Computed values

| crystal | space group | case | functional | remark | formation energy [eV/atom] |
|---|---|---|---|---|---|
| TiMo2Ru3 | P-6m2 | - | SevenNet-0 (machine-learned potential) | - | -0.12 |
| NiCu | Pm$\bar{3}$m | - | DFT (PBEsol) | - | 0.09 |
| Ag6O2ClBr | Cmmm | - | DFT (PBEsol) | - | -0.11 |
| Mn9Cd3CN2 | P-3m1 | - | HSE06 hybrid DFT | doubtful: it includes the strain energy of another functional's geometry | -0.10 |
| RuWO$_5$ | Amm2 | - | WC | doubtful: it includes the strain energy of another functional's geometry | -1.62 |
| ordered Ta$_{1.5}$Nb$_{0.5}$Mo | I4/mmm | I4/mmm-type order, 67% pairs of dissimilar atoms | TM | - | -0.11 |
| C$_{14}$H$_{10}$Al$_2$Cl$_4$O$_4$ | P$\bar{1}$ | - | DFT-LDA | doubtful: it includes the strain energy of another functional's geometry | -0.65 |
| Mg2ZnO3 | P-3m1 | - | DFT-LDA | doubtful: it includes the strain energy of another functional's geometry | -2.42 |